When S3 Se1 Te1 Zn5 in Cm, No. 8 is calculated with DFT (PBEsol), the bulk modulus B is 68 GPa.

When Hf1 Sc2 Te4 in Cmmm, No. 65 is calculated with PET-OMat-S (machine-learned potential), the V/N is 28.1 Å^3/atom.

We ran hybrid DFT (HSE06) on Cl6 Mg1 Sn1 in R3̄, No. 148 (remark: without LO-TO splitting) and found that its highest optical phonon frequency at Γ is 317 cm-1.

When In1 Ir7 in Fm3̄m, No. 225 is calculated with PET-MAD-S 1.6 (machine-learned potential) (remark: without LO-TO splitting), the highest optical phonon frequency at Γ is 228 cm-1.

When Cu2 Ta1 W1 in Pm, No. 6 is calculated with DFT (LDA), the V/N is 13.7 Å^3/atom.

We ran DFT (PBEsol) on C1 N4 Ta3 Ti2 in P3m1, No. 156 and found that its softest optical mode frequency at q = 0 (negative if unstable) is 64.51 cm-1.

When Co2 La1 Si2 Zr1 in P3̄m1, No. 164 (-1% (0001) biaxial strain) is calculated with DFT (LDA), the density of states within about 0.2 eV of the Fermi energy is 0.822 states/eV per atom.

When VS2 in P63/mmc (on the lattice of NbS2) is calculated with rVV10, the total magnetic moment per atom is 0.31 μ_B/atom.